First-principles data

Task: estimate the HSE06 on r²SCAN geometries result for an O atom (bonded to 1 Ga and 2 Zn at 1.84 to 1.98 Å) in amorphous InGaZnO4 of low density (5.24 g/cm³) (defect-free, quenched sample 5) (remark: such values missed their lab check; a learned potential made the glass).
Answer: ¹⁷O quadrupolar coupling constant C_Q 3.45 MHz